{"compound": "Li3PdGa3Sn2", "space_group": "P-62m", "method": "PET-MAD-S 1.6 (machine-learned potential)", "elastic stiffness coefficient c44 [GPa]": 40.05, "Poisson's ratio (Hill)": 0.276, "aggregate compressional wave velocity V_P [km s⁻¹]": 3.818, "aggregate shear-wave velocity V_S [km s⁻¹]": 2.125, "θ_D from elastic constants [K]": 269.5}
{"compound": "KErS2", "space_group": "P63/mmc", "method": "CHGNet 0.3.0 (machine-learned potential)", "elastic stiffness coefficient c44 [GPa]": 14.76, "Poisson's ratio (Hill)": 0.336, "aggregate compressional wave velocity V_P [km s⁻¹]": 3.746, "aggregate shear-wave velocity V_S [km s⁻¹]": 1.861, "θ_D from elastic constants [K]": 210.2}
{"compound": "Nb4Ga2GeC", "space_group": "P-3m1", "method": "SevenNet-l3i5 (machine-learned potential)", "remark": "doubtful: it relaxed to a cell whose proportions differ from the given one's by over 8%", "elastic stiffness coefficient c44 [GPa]": 76.96, "Poisson's ratio (Hill)": 0.357, "aggregate compressional wave velocity V_P [km s⁻¹]": 5.454, "aggregate shear-wave velocity V_S [km s⁻¹]": 2.568, "θ_D from elastic constants [K]": 339.3}
{"compound": "Ag4Zn5Al", "space_group": "P4/mmm", "method": "MACE-MPA-0 (machine-learned potential)", "elastic stiffness coefficient c44 [GPa]": 25.06, "Poisson's ratio (Hill)": 0.371, "aggregate compressional wave velocity V_P [km s⁻¹]": 3.594, "aggregate shear-wave velocity V_S [km s⁻¹]": 1.630, "θ_D from elastic constants [K]": 216.9}